an Mg atom occupying an W site in amorphous W64B20N16 (mean over sites) was studied in DFT (r2SCAN) (remark: a learned potential made the glass), where its Bader charge on the Mg atom equals 1.62 e, its QTAIM atomic volume of Mg equals 4.7 Å³, its Mg magnetic moment equals 0 μ_B and its shortest interatomic distance from Mg equals 2.11 Å.
A Na_{Mg} center in rock-salt MgO (charge -1, atom: Mg with 6 O at 2.00 to 2.11 Å, 4.2 Å from the defect) was studied in DFT (r2SCAN), where its QTAIM atomic charge of Mg in the ground state equals 1.67 e and its Δq_Bader(Mg) relative to the pristine bulk equals 0.00 e.